Compound  Symmetry  System  Theory  Remark  Result
titanium  P6<sub>3</sub>/mmc  P at a vacancy trap site, P adjacent to 12 Ti  r2SCAN+rVV10 on rescaled r2SCAN geometries  not checked against measurements  binding energy of interstitial P to the vacancy (positive if they attract, without zero-point energy) 3.15 eV; binding energy of interstitial P to the vacancy (positive if they attract, with zero-point energy from r2SCAN) 3.18 eV
the reaction Zr(CH3O)(MeCp)2(CH3)* + H* → Zr(MeCp)2(CH3)* + CH3OH* on Si-terminated ZrSi2(021) (axes c < a < b)  -  -  RPBE//rev-vdW-DF2  only an estimate, as no saddle converged  activation barrier from the separately adsorbed reactants 1.95 eV
amorphous SnO2  -  one Ne atom, at one cell's lowest site, centred 1.49 Å from the nearest atom of the undisturbed glass, closest contact Ne to O 2.38 Å  rev-vdW-DF2 on r2SCAN+rVV10 geometries  not checked against measurements; a learned potential made the glass; bonds of the glass change  solution energy (from the free gas, negative if bound) 0.94 eV
hafnium zirconate  Pc  Ga<sub>Hf</sub>-N<sub>O</sub> complex, polar orthorhombic phase, Hf and Zr in alternate (001) planes, charge +2, on the O site with 2 Hf at 2.12 to 2.24 Å and 2 Zr at 2.15 to 2.26 Å, atom: Ga with 4 O at 1.85 to 2.02 Å and 1 N at 1.96 Å, part of the defect  HSE06 ΔSCF on r2SCAN geometries  such values missed their lab check, which had only other elements  core-level Ga 2p binding-energy shift (relative to Ga on Hf's site at charge -1) 0.27 eV
Ge-O bond-breaking reaction in aqueous etching of Ge silicate by the F⁻ ion (cluster model GeF<sub>3</sub>-OSi(OH)<sub>3</sub>)  -  associative attack at 1 molar etchant, with 3 more water molecules included explicitly  ωB97M-V/SMD//B3LYP-D4  this method missed its lab check  Gibbs energy of the fourth transition state relative to the separated reactants (Ge-O breaks, 25 °C) -54.8 kJ/mol; Gibbs energy of the product complex relative to the separated reactants (25 °C) -83.9 kJ/mol
a-InGaO (In:Ga = 1:1)  -  Ga atom (with a share of the trapped electrons; neighbours O at 1.88, 1.93, 2.01 and 2.31 Å; nearest metal Ga at 2.45 Å; 2.81 Å from the defect) at an O vacancy holding one H (charge -1; as H on metal; the missing O was bonded to 2 In and 2 Ga; nearest metals Ga at 2.3 Å, In at 2.3 Å, Ga at 2.5 Å, In at 2.7 Å and Ga at 2.8 Å)  HSE06 on r2SCAN geometries  such values missed their lab check; a learned potential made the glass; it may ionize in a larger cell; metals trap two of the electrons, and in HSE06 such forms are almost never as stable as charge +1; the sign means little, as η is near 1  quadrupole coupling C_Q of ⁷¹Ga -23.6 MHz; field-gradient asymmetry η 0.88
c-diindium trioxide  -  Mg<sub>In</sub>-Si<sub>In</sub> complex, lowest-energy structure taken separately for each charge  hybrid DFT (HSE06)  not checked against measurements  relaxation volume (charge 0) -11.9 Å³; slope of the formation energy with tensile biaxial strain in the (001) plane (charge 0, minimum over orientations) 63 meV/%; slope of the formation energy with tensile biaxial strain in the (001) plane (charge 0, maximum over orientations) 179 meV/%; slope of the formation energy with tensile strain under uniaxial stress along [110] (charge 0, minimum over orientations) -6 meV/%; slope of the formation energy with tensile strain under uniaxial stress along [110] (charge 0, maximum over orientations) 65 meV/%
Al<sub>3</sub>Ir  P6<sub>3</sub>/mmc  suspended 0.56 nm diameter [10-10]-oriented nanowire, 12 atoms/cell, cell formula Al<sub>9</sub>Ir<sub>3</sub>  DFT (r2SCAN)  partly reconstructed from the ideal cut  mean change in bond length on relaxing from the ideal cut 1.0 %; largest distance between nuclei across the wire 4.8 Å
reaction Pt(acac)2(g) + 2 AlH3(N(CH3)3)(g) → Pt(s) + 2 AlH2(acac)(g) + 2 N(CH3)3(g) + H2(g)  -  acac: acetylacetonate  r2SCAN+rVV10//rev-vdW-DF2  this method missed its lab check, putting depositions too far uphill  electronic reaction energy -3.83 eV; reaction free energy with each gas at 1 bar (200 °C) -5.39 eV; reaction free energy with each gas at 1 bar (300 °C) -5.68 eV; reaction free energy with each gas at 1 bar (400 °C) -5.97 eV
a single Ag adatom at a close-packed step of Nb(110)  -  -  transition-state theory on RPBE with PBEsol's prefactor  the same calculation in r2SCAN+rVV10 missed its lab check on barriers; the slab's magnetism may be an artefact  rate per path of descending the step by a hop (25 °C) 680000 s⁻¹; rate per path of descending the step by a hop (100 °C) 1.2e+07 s⁻¹; rate per path of descending the step by a hop (250 °C) 3.3e+08 s⁻¹; rate per path of descending the step by a hop (400 °C) 2e+09 s⁻¹
chlorine interstitial in the subsurface region of NbSi<sub>2</sub>(10-12) (Si-terminated)  -  areal chlorine concentration 1.0 nm⁻², lowest-energy configuration with the atom in the first 2.15 Å below the surface  rev-vdW-DF2  a host atom moved far off its site; metastable, as a structure with a displaced host atom lies over 1 eV lower  largest displacement of a host atom 1.32 Å; strain energy of the host lattice 4.95 eV
scission of the Hf–O linkage in Hf(OH)<sub>3</sub>–OZr(OH)<sub>3</sub> (cluster representing doped or mixed HfO<sub>2</sub>) by HF in the presence of H<sub>3</sub>O⁺ in water  -  3 further explicit waters, etchant at 1 mol/L, its parts already together, a second alternative to the lowest path found, a path on which the metal first binds the new group  LC-ωPBE-D3(BJ)/SMD//B3LYP-D4  this method missed its lab check; the metal has fewer neighbors than in many solids, so may react far more easily than its film; the metal may hold too few waters; ωB97M-V's barriers on metals are below measured ones; forms with a further bridge, which can be much lower, were left out  Gibbs energy barrier at 25 °C (largest rise from the reactants or any minimum reached first) 59.7 kJ/mol
gas-phase dissociation Sn(MeCp)2 → Sn(MeCp) + MeCp  -  -  B2GP-PLYP-D3(BJ)//ωB97X-D3(BJ)  not checked against measurements  bond dissociation energy at 0 K 2.87 eV
HNMe2 adsorbed on GaAs(100)-(2×2), ending in As-S pairs  -  not dissociated, surface concentration 0.78E14 cm-2  r2SCAN+rVV10  -  net Bader charge on the adsorbate 0.17 e; vacuum level shift on adsorption -0.61 eV
rock salt ZnO with Na on 8.33% of the cation sites and Sc on 8.33% of the cation sites  -  stress-free, one quasi-random Zn40Na4Sc4O48 cell  r2SCAN+rVV10  -  mean Bader charge of Zn 1.33 e; mean Bader charge of Sc 2.07 e; mean Bader charge of Na 0.85 e; mean Bader charge of O -1.35 e
polar orthorhombic Hf<sub>0.5</sub>Zr<sub>0.5</sub>O<sub>2</sub> (space group Pca2_1) with 6.25% of the cations replaced by La and 3.12% of the anions replaced by Cl  -  stress-free, one Hf<sub>15</sub>Zr<sub>15</sub>La<sub>2</sub>O<sub>62</sub>Cl<sub>2</sub> SQS, monodomain, 1 = long axis, 3 = polarization direction with fluorite as the nonpolar reference  r2SCAN+rVV10  not checked against measurements  elastic constant C11 352 GPa; elastic constant C22 349 GPa; elastic constant C33 342 GPa; elastic constant C23 118 GPa; elastic constant C13 100 GPa; elastic constant C12 143 GPa
cubic boron monoarsenide  -  Mn<sub>B</sub>, spin magnetic moments of 3 and 4 μB in charge states +1 and 0, respectively  hybrid DFT (HSE06)  may be a broken-symmetry spin state; such values missed their lab check  emission width at 0 K (electron capture at charge +1) 0.10 eV
amorphous mixed oxide of indium, gallium and zinc in the atomic proportions 3:1:1  -  O atom (bonded to 2 In and 1 Ga; 2.55 Å from the defect) at an O vacancy holding two H (charge 0; as two H on metals; the missing O was bonded to 3 In and 1 Zn; nearest metals In at 2.1 Å, In at 2.1 Å, Zn at 2.3 Å, In at 2.5 Å and Zn at 2.9 Å)  HSE06 on r2SCAN geometries  such values missed their lab check; a learned potential made the glass  quadrupole coupling C_Q of ¹⁷O 5.26 MHz
the reaction Ir(EtCp)(chd)* → Ir(cyclo[CH2CHCHCHCHCH])(EtCp)* + H* on Ir(111) precovered with 1.2 (EtCp) per nm²  -  1.61 nm² cell, chd: 1,3-cyclohexadiene  optB88-vdW//rev-vdW-DF2  the same calculation in rev-vdW-DF2 missed its lab check on clean surfaces' barriers  activation barrier from the adsorbed reactant 0.68 eV; energy of the transition state less that on the clean surface, both relative to the gas 0.36 eV
gaseous CF3CHO  -  name: trifluoroacetaldehyde  binary-encounter-Bethe (BEB) theory on G0W0 levels//ωB97X-D3(BJ)  not checked against measurements  electron energy at the peak of the ionization cross section 110 eV
the reaction Ru(dmpd)2* → Ru(CH3C(CH)CHC(CH2)CH3)(dmpd)* + H* on Ru(0001) precovered with 10.1 H per nm²  -  1.59 nm² cell, dmpd: 2,4-dimethylpentadienyl  rev-vdW-DF2  the search may have missed a lower arrangement of the layer  C-H distance in the transition state (breaking bond) 1.54 Å; magnitude of the transition state's imaginary frequency (rigid slab) 748 cm-1; net Bader charge on the adsorbate in the transition state -0.12 e; zero-point correction to the forward barrier -0.14 eV
bare (100)-oriented copper surface  -  C atom (bonded to O and 2 C, and to Cu of the surface; one of 2 alike) of intact adsorbed acetylacetone (enol), θ = 0.99 nm⁻²  r2SCAN+rVV10  -  bond length C-O 1.42 Å; shortest bond length C-C 1.45 Å; longest bond length C-C 1.51 Å; bond length C-Cu (to the surface) 2.06 Å; height above the adsorbate-free surface's top heavy atom 2.0 Å
amorphous In-Ga oxide (In:Ga = 1:2)  -  48 Ga atoms, defect-free, quenched sample 8  DFT (r2SCAN)  not checked against measurements; a learned potential made the glass  mean initial-state Ga 1s binding-energy shift (of the 31 bonded to 4 O, relative to the mean of all) 0.05 eV; mean initial-state Ga 1s binding-energy shift (of the 15 bonded to 5 O, relative to the mean of all) -0.06 eV
ferroelectric orthorhombic hafnium(IV) oxide  -  Al<sub>Hf</sub>-Si<sub>Hf</sub> complex, charge -1, C1 symmetry, local vibrational mode: the highest of 3, mainly a stretch of O-Si  DFT (r2SCAN)  its lab check passed, but had no case like this  isotope shift of the harmonic wavenumber (³⁰Si in place of ²⁸Si at the defect's Si) -10.7 cm-1; isotope shift of the harmonic wavenumber (¹⁸O in place of ¹⁶O at an O 1.64 Å from the defect's Si) -12.0 cm-1
single manganese adatom at the B-type step edge, with its triangular microfacet, on silver (111)  -  -  transition-state theory on r2SCAN+rVV10  this method missed its lab check on barriers  rate per path of hopping along the step's foot (25 °C) 2.1e+08 s⁻¹; rate per path of hopping along the step's foot (100 °C) 1.3e+09 s⁻¹; rate per path of hopping along the step's foot (250 °C) 1e+10 s⁻¹; rate per path of hopping along the step's foot (400 °C) 3.3e+10 s⁻¹
attack of H₃PO₄(aq) that breaks the Si–N bond of SiF₃-NHSi(OH)₃ (a cluster representing silicon nitride)  -  3 added explicit waters, c(etchant) = 1 mol/L, along the associative path  LC-ωPBE-D3(BJ)/SMD//B3LYP-D4  this method missed its lab check  Gibbs energy of the fourth transition state relative to the separated reactants (H transfer, 25 °C) -27.3 kJ/mol; Gibbs energy of the fourth intermediate relative to the separated reactants (adduct, 25 °C) -26.3 kJ/mol; Gibbs energy of the fifth transition state relative to the separated reactants (Si-N breaks, 25 °C) 3.5 kJ/mol; Gibbs energy of the product complex relative to the separated reactants (25 °C) -40.7 kJ/mol
glassy GeSe  -  reaction Ge-Ge + H2O → Ge-OH + H-Ge of one molecule with one Ge-Ge bond, at one 2.47 Å bond picked as typical, with the attacked Ge bonded to 2 Se and 2 Ge, and the leaving Ge to 2 Se and 2 Ge at angles of 91°, 102° and 151° to the bond, before the molecule comes  r2SCAN+rVV10  a learned potential made the glass  Bader charge of the attacked Ge 0.53 e; Bader charge of the leaving Ge 0.52 e
bare In0.5Ga0.5As(110)  -  Cl atom (bonded to Hf, and to In of the surface) of intact adsorbed HfCl4, coverage 0.69 per nm²  r2SCAN ΔSCF on r2SCAN+rVV10 geometries  its lab check passed, but had no case like this; the alloy is an ordered stand-in  core-level Cl 2p3/2 binding energy (from the vacuum level of the adsorbate-free surface, calibrated to one measured line) 204.26 eV
amorphous In-Ga-Zn oxide (In:Ga:Zn = 3:2:1)  -  Zn atom (bonded to 4 O; to 5 O without the defect; 2.45 Å from the defect) at an O vacancy holding one H (charge +1; as H on metal; the missing O was bonded to 1 Ga and 3 Zn; nearest metals Ga at 1.8 Å, Zn at 2.1 Å, Zn at 2.4 Å, Zn at 2.5 Å and In at 3.2 Å)  DFT (r2SCAN)  not checked against measurements; a learned potential made the glass; without the cell's charged background, about 0.2 eV higher per unit of positive charge; with the core hole its sign may differ  initial-state Zn 1s binding-energy shift (relative to its element's mean in the defect-free film) 0.13 eV; initial-state Zn 1s binding-energy shift (relative to the same atom without the defect) 0.43 eV
H* elimination from adsorbed Ni(iPr-amd)2 to give Ni(CH<sub>3</sub>CH(CH<sub>3</sub>)NC(CH<sub>3</sub>)NC(CH<sub>3</sub>)CH<sub>3</sub>)(iPr-amd)* on Al/Ni-terminated NiAl(110) precovered with 4.9 C<sub>2</sub>H<sub>5</sub>/nm²  -  1.64 nm² cell, iPr-amd: N,N'-diisopropylacetamidinate  optB88-vdW//rev-vdW-DF2  the same calculation in rev-vdW-DF2 missed its lab check on clean surfaces' barriers; the barrier may be too high, as the path starts above the reactants' lowest state; the clean surface was searched harder than the layer; it binds differently on the clean surface  energy of the transition state less that on the clean surface, both relative to the gas 1.48 eV
a Si dangling bond (backed by three C) near the interface of nitrided SiO2 on the polar faces of 4H-SiC  -  0.7 Å into the 4H-SiC from interface 1, the Si face, (0001), of 4H-SiC against nitrided SiO2, total charge 0, reaction: Si• + H2S → Si-SH + H  r2SCAN+rVV10  one path at one site in one model; the bonds that change differ from those named; not checked against measurements  energy of the initial state relative to the neutral dangling bond alone and H2S in the gas 0.24 eV
θ-CuAl<sub>2</sub>(101) (Al/Cu termination) with a CH<sub>3</sub>O adlayer  -  lateral cell area: 1.41 nm²  rev-vdW-DF2  -  work function (0.7 per nm²) 4.34 eV; mean Bader charge per adsorbate (0.7 per nm²) -0.81 e; work function (7.1 per nm²) 2.73 eV; mean Bader charge per adsorbate (7.1 per nm²) -0.90 e